compound & case & functional & remark & result \\
\hline
Pd(111) with one top-layer Pd atom replaced by F & F relaxes off the site & BEEF-vdW on rescaled rev-vdW-DF2 geometries & the same calculation in rev-vdW-DF2 missed its lab check on pure metals & substitution energy of F for Pd (F referenced to gas-phase HF minus ½ H$_{2}$, Pd to solid Pd) 1.05 eV; segregation energy relative to the equivalent site 4.5 Å below the surface (negative if this site is favored) -1.45 eV \\
Co in place of one Ir atom in the top plane of the Ir(111) surface & - & BEEF-vdW on rescaled rev-vdW-DF2 geometries & the same calculation in rev-vdW-DF2 missed its lab check on pure metals & Co-for-Ir replacement energy (reference states: ferromagnetic solid for Co, elemental solid for Ir) 0.16 eV; segregation energy relative to the equivalent site 4.4 Å below the surface (negative if this site is favored) -0.04 eV \\
substitutional W at the Ni site 0.3 Å below the Ni/Si-terminated NiSi(111) surface & axes b < a < c, W relaxes off the site & RPBE on rescaled rev-vdW-DF2 geometries & the same calculation in rev-vdW-DF2 missed its lab check on pure metals & W-for-Ni substitutional energy E$_{subst}$ (reference states: pure solid W, pure ferromagnetic solid Ni) 1.77 eV; segregation energy relative to the equivalent site 4.0 Å below the surface (negative if this site is favored) -0.02 eV \\
substitutional ruthenium on an tantalum site in a-Ta$_{39}$Al$_{14}$N$_{47}$ & mean over sites & PBEsol on r2SCAN geometries & not checked against measurements; a learned potential made the glass & E$_{sub}$ (vs. bulk Ru and bulk Ta) 1.97 eV \\
substitutional Ta at the Al site 4.2 Å below the Al/Ni-terminated NiAl(110) surface & - & BEEF-vdW on rescaled rev-vdW-DF2 geometries & the same calculation in rev-vdW-DF2 missed its lab check on pure metals & E$_{f}$(Ta_Al) with respect to solid Ta and Al 1.40 eV \\
Br substituting for one Si atom at a depth of 2.7 Å in Si-terminated IrSi(011) & axes b < a < c & RPBE on rescaled rev-vdW-DF2 geometries & the same calculation in rev-vdW-DF2 missed its lab check on pure metals; a whole plane shifted sideways, so it may depend on the slab's size & substitution energy of Br for Si (Br referenced to gas-phase HBr minus ½ H$_{2}$, Si to solid Si) 5.05 eV \\
Cl in place of one Si atom in the top plane of the Ru/Si-terminated CsCl-type RuSi(110) surface & Cl relaxes off the site & r2SCAN+rVV10 on rescaled rev-vdW-DF2 geometries & the same calculation in rev-vdW-DF2 missed its lab check on pure metals & substitution energy of Cl for Si (Cl referenced to gas-phase HCl minus ½ H$_{2}$, Si to solid Si) 0.62 eV; segregation energy relative to the equivalent site 4.2 Å below the surface (negative if this site is favored) -4.73 eV \\
Ta_Ti point defect 1.3 Å beneath the Al-terminated (110) surface of γ-TiAl & indices of the four-atom cell & BEEF-vdW on rescaled rev-vdW-DF2 geometries & the same calculation in rev-vdW-DF2 missed its lab check on pure metals & E$_{f}$(Ta_Ti) with respect to solid Ta and Ti 0.38 eV; segregation energy relative to the equivalent site 4.2 Å below the surface (negative if this site is favored) 0.07 eV \\
Pt_Al in CuAl$_{2}$(001) (θ phase, Al termination, depth 2.3 Å) & - & BEEF-vdW on rescaled rev-vdW-DF2 geometries & the same calculation in rev-vdW-DF2 missed its lab check on pure metals & E$_{f}$(Pt_Al) with respect to solid Pt and Al -1.08 eV; segregation energy relative to the equivalent site 4.7 Å below the surface (negative if this site is favored) -0.07 eV \\
one C atom filling a single Nb vacancy 1.2 Å beneath the Si-terminated (10$\bar{1}$2) facet of NbSi$_{2}$ & C relaxes off the site & RPBE on rescaled rev-vdW-DF2 geometries & the same calculation in rev-vdW-DF2 missed its lab check on pure metals; metastable, as the impurity lies over 1 eV lower away from the site & formation energy of substitutional C at the Nb site with respect to CH$_{4}$(g) − 2 H$_{2}$(g) and Nb(s) 6.06 eV; segregation energy relative to the equivalent site 4.1 Å below the surface (negative if this site is favored) -1.11 eV \\
W in place of one Ru atom 4.2 Å below the Al/Ru-terminated RuAl(110) surface & - & r2SCAN+rVV10 on rescaled rev-vdW-DF2 geometries & the same calculation in rev-vdW-DF2 missed its lab check on pure metals; the slab may have a lower magnetic state & E$_{f}$(W_Ru) with respect to solid W and Ru 1.32 eV \\
S in place of one Cu atom in the top plane of the Cu(111) surface & - & RPBE on rescaled rev-vdW-DF2 geometries & the same calculation in rev-vdW-DF2 missed its lab check on pure metals & S-for-Cu substitutional energy with μ(S) = E(H$_{2}$S, gas) − E(H$_{2}$, gas) and μ(Cu) = E(solid Cu) per atom -0.15 eV; segregation energy relative to the equivalent site 4.1 Å below the surface (negative if this site is favored) -1.25 eV \\